Simulation summary

C$_{6}$H$_{16}$O$_{14}$ (No. 2), -1.5% biaxial strain in the (001) plane by HSE06+D3(BJ) => computed E$_{g}$ (direct) 7.064 eV, reciprocal of the direction-averaged inverse hole effective mass 1.702 m₀
Hf$_{5}$TaAlC$_{3}$ (No. 156) by DFT-r2SCAN => ρ 11.64 g/cm^3, mean nearest-neighbour distance 2.349 Å, a 3.217 Å, c 18.09 Å, ⟨d$_{NN}$⟩ (Al site, 6-fold coordination) 2.967 Å
AgCa2AlTe4 (I-42m) by MACE-MPA-0 (machine-learned potential) => atomic volume 38.3 Å³/atom
U$_{2}$N$_{2}$Te (No. 164) by HSE03 => net spin moment 0.80 μ_B/atom
YLuBi$_{2}$ (No. 123), on the lattice of YUBi2 by LDA (VWN) => density of electronic states g(E) within roughly 0.2 eV on either side of the Fermi level 0.141 states/eV per atom
Mg$_{4}$La$_{4}$N$_{4}$SO$_{3}$ (No. 8) by DFT-r2SCAN => atomic volume 17.5 Å³/atom
Cu2Sb-type manganese aluminum germanide (No. 129), +1% uniaxial strain along [100] by DFT-HSE06 => net spin moment 1.20 μ_B/atom; vs measured: unstrained MnAlGe (Cu2Sb type, P4/nmm): saturation moment per atom 0.567 μB (spontaneous moment)
CdTiTeO$_{6}$ (No. 162) by DFT-r2SCAN => density of electronic states g(E) within roughly 0.4 eV on either side of the Fermi level 0.390 states/eV per atom, energy difference ΔE with respect to the P312 ordered configuration 215.7 meV atom⁻¹